[hybrid DFT (HSE06)] Al vacancy near the SiO2/polar-Al0.25Ga0.75N interfaces, site 5.8 Å inside Al0.25Ga0.75N from interface 1, where the metal face (0001) of Al0.25Ga0.75N meets SiO2, with 4 N nearest neighbours (remark: one site in one model; this method missed its lab check): isotropic HFCC (14N) of the atom with the largest spin population, charge state -2 = 39.4 MHz